hybrid DFT (HSE06) predicts that sulfur incorporated on the oxygen sublattice complexed with the oxygen vacancy in monoclinic HfO2 (space group P21/c) (on the O site with 3 Hf neighbours at a mean 2.08 Å and the O site with 3 Hf neighbours at a mean 2.08 Å, net spin 1 μB at charge -1 and 0 μB at charge -2) (remark: it has rearranged away from the named sites; one charge is never the lowest (negative U); such barriers missed their lab check, and real ones can be far lower) has a classical capture barrier from the configuration-coordinate curves (electron capture at charge -1) of 0.04 eV and a Marcus capture barrier (electron capture at charge -1) of 0.04 eV.
HISS gives Y on Ge's site in alpha-quartz GeO2 (space group P3121) (net spin 1 μB at charge 0 and 0 μB at charge -1) (remark: the same atoms are lower as another defect; one vibration describes it poorly; such barriers missed their lab check, and real ones can be far lower) a classical capture barrier from the configuration-coordinate curves (electron capture at charge 0) of 1.62 eV, a Marcus capture barrier (electron capture at charge 0) of 0.90 eV and a Marcus capture barrier (hole capture at charge -1) of 0.06 eV.
DFT (r2SCAN) predicts that a phosphorus-on-gallium antisite in 3C-GaP (net spin 0 μB at charge +2 and 1 μB at charge +1) (remark: such barriers missed their lab check, and real ones can be far lower) has a classical capture barrier from the configuration-coordinate curves (hole capture at charge +1) of 0.06 eV and a Marcus capture barrier (hole capture at charge +1) of 0.12 eV.
HISS gives calcium incorporated on the gallium sublattice complexed with the gallium vacancy in wurtzite GaN (space group P63mc) (net spin 1 μB at charge +1 and 0 μB at charge 0) (remark: the same atoms are lower as another defect; such barriers missed their lab check, and real ones can be far lower) a classical capture barrier from the configuration-coordinate curves (electron capture at charge +1) of 1.22 eV, a Marcus capture barrier (electron capture at charge +1) of 1.19 eV and a Marcus capture barrier (hole capture at charge 0) of 0.12 eV.
DFT (r2SCAN) gives aluminum incorporated on the zinc sublattice complexed with an oxygen self-interstitial in ZnGaInO4 (space group P2/m) (with its cations ordered, net spin 0 μB at charge +1 and 1 μB at charge 0, in a metastable form at charge +1) (remark: a lower electronic state was found; one charge is never the lowest (negative U); one vibration describes it poorly; such barriers missed their lab check, and real ones can be far lower) a classical capture barrier from the configuration-coordinate curves (hole capture at charge 0) of 0.35 eV.
DD-r²SCAN predicts that oxygen incorporated on the arsenic sublattice complexed with hydrogen at an interstitial site in cubic GaAs (net spin 0 μB at charge +2 and 1 μB at charge +1) (remark: one charge is never the lowest (negative U); one vibration describes it poorly; such barriers missed their lab check, and real ones can be far lower) has a classical capture barrier from the configuration-coordinate curves (hole capture at charge +1) of 0.00 eV and a Marcus capture barrier (hole capture at charge +1) of 0.00 eV.
hybrid DFT (HSE06) predicts that gallium incorporated on the silicon sublattice complexed with vanadium incorporated on the silicon sublattice in 4H-SiC (on the hexagonal site of Si and the quasi-cubic site of Si, net spin 0 μB at charge 0 and 1 μB at charge -1) (remark: such barriers missed their lab check, and real ones can be far lower) has a classical capture barrier from the configuration-coordinate curves (electron capture at charge 0) of 1.09 eV, a Marcus capture barrier (electron capture at charge 0) of 1.07 eV, a classical capture barrier from the configuration-coordinate curves (hole capture at charge -1) of 1.12 eV and a Marcus capture barrier (hole capture at charge -1) of 0.99 eV.
DFT (r2SCAN) predicts that the aluminum vacancy in theta-Al2O3 (on the Al site with 4 O neighbours at a mean 1.77 Å, net spin 1 μB at charge -2 and 0 μB at charge -3) (remark: an unsure charge correction; from an extrapolated curve; such barriers missed their lab check, and real ones can be far lower) has a classical capture barrier from the configuration-coordinate curves (hole capture at charge -3) of 0.20 eV.
DD-r²SCAN gives carbon incorporated on the silicon sublattice complexed with carbon incorporated on the silicon sublattice in β-Si3N4 (net spin 1 μB at charge -1 and 0 μB at charge -2, in a metastable form at charge -1) (remark: one charge is never the lowest (negative U); from an extrapolated curve; such barriers missed their lab check, and real ones can be far lower) a classical capture barrier from the configuration-coordinate curves (hole capture at charge -2) of 0.45 eV.
DFT (r2SCAN) predicts that lanthanum incorporated on the calcium sublattice in cubic CaF2 (net spin 1 μB at charge 0 and 0 μB at charge -1, in a metastable form at charge -1) (remark: one charge would lose its carrier to a band; such barriers missed their lab check, and real ones can be far lower) has a classical capture barrier from the configuration-coordinate curves (electron capture at charge 0) of 0.42 eV.
DFT (r2SCAN) gives lanthanum incorporated on the hafnium sublattice in ordered Hf0.5Zr0.5O2 (space group Pc) (net spin 1 μB at charge 0 and 0 μB at charge -1) (remark: the same atoms are lower as another defect; the host also self-traps holes; from an extrapolated curve; such barriers missed their lab check, and real ones can be far lower) a classical capture barrier from the configuration-coordinate curves (hole capture at charge -1) of 0.12 eV and a Marcus capture barrier (hole capture at charge -1) of 0.16 eV.
DFT (r2SCAN) gives an aluminum-on-nitrogen antisite in w-AlN (net spin 1 μB at charge -1 and 0 μB at charge -2) (remark: such barriers missed their lab check, and real ones can be far lower) a classical capture barrier from the configuration-coordinate curves (electron capture at charge -1) of 0.00 eV and a Marcus capture barrier (electron capture at charge -1) of 0.00 eV.